Slack's formula on r2SCAN's elastic constants gives CuAl2PN4 (space group I-42m, #121) a lattice thermal conductivity at 300 K from the Slack model of 29.7 W/m-K.
Slack's formula on r2SCAN's elastic constants predicts that AlPO4 (space group I-4) has a lattice thermal conductivity at 300 K from the Slack model of 14.3 W/m-K.
Slack's formula on r2SCAN+rVV10's elastic constants gives CaAl2Si2-type BaMg2As2 a lattice thermal conductivity at 300 K from the Slack model of 15.7 W/m-K.
Slack's formula on r2SCAN+rVV10's elastic constants gives cadmium metaarsenate (space group P-31m, #162) a lattice thermal conductivity at 300 K from the Slack model of 8.5 W/m-K.
Slack's formula on r2SCAN+rVV10's elastic constants gives SrZnOSe (space group P6_3mc, #186) a lattice thermal conductivity at 300 K from the Slack model of 4.2 W/m-K.
Slack's formula on r2SCAN+rVV10's elastic constants gives NaMn2AlO6 (space group C2/m, #12) a lattice thermal conductivity at 300 K from the Slack model of 3.4 W/m-K.
Slack's formula on r2SCAN's elastic constants predicts that Cu2ZnTiS4 (space group I-4, #82) has a lattice thermal conductivity at 300 K from the Slack model of 1.7 W/m-K.
Slack's formula on r2SCAN+rVV10's elastic constants predicts that KBaGaTe5 (space group I4/mcm, #140) has a lattice thermal conductivity at 300 K from the Slack model of 1.3 W/m-K.
Slack's formula on r2SCAN+rVV10's elastic constants gives NaH4BO4 (space group Pba2) a lattice thermal conductivity at 300 K from the Slack model of 0.7 W/m-K.
Slack's formula on r2SCAN's elastic constants gives BiIrSe (space group Pca2_1, #29) a lattice thermal conductivity at 300 K from the Slack model of 10.2 W/m-K.
Slack's formula on r2SCAN's elastic constants predicts that SiNH (space group Iba2, #45) has a lattice thermal conductivity at 300 K from the Slack model of 2.3 W/m-K.
Slack's formula on r2SCAN+rVV10's elastic constants predicts that W2KrTe4 (space group P-3m1, #164) has a lattice thermal conductivity at 300 K from the Slack model of 1.4 W/m-K.
Slack's formula on r2SCAN's elastic constants gives MgGe(BO3)2 (space group R-3, #148) a lattice thermal conductivity at 300 K from the Slack model of 25.7 W/m-K.